Computed values

According to PBEsol+D3(BJ), Br1 O4 Rb1 [Pnma, orthorhombic] (remark: doubtful: it includes the strain energy of another functional's geometry) has an energy of formation of -0.57 eV per atom.